{"compound": "V3Li2NaO6", "space_group": "Cm", "method": "r²SCAN", "volume [Å^3/atom]": 8.6}